{"compound": "initially bare Mo(110), then modified (added H: 4.8 per nm²)", "system": "recoil ejection of Mo from the surface, kick along the outward normal to the Mo atom, which has 10 Mo-Mo and 2 Mo-H bonds to the surface and lies 1.10 Å below the highest atom, 0.84 nm² cell at 0 K, one trajectory after a recoil of 8.122 eV", "method": "r2SCAN molecular dynamics", "kinetic energy of the molybdenum atom's motion normal to the surface at 139.39 fs into the trajectory [eV]": 0.90, "kinetic energy of the molybdenum atom's motion normal to the surface at 181.19 fs into the trajectory [eV]": 0.60}